First-principles data

Within r2SCAN, ordered Ba₁.₅Sr₁.₅Zn₂ in #38 is found to have a volume of 37.9 Å³ per atom.
Within r2SCAN, PtZn₃Rb₂F₁₂ in #166 is found to have a volume of 15.9 Å³ per atom.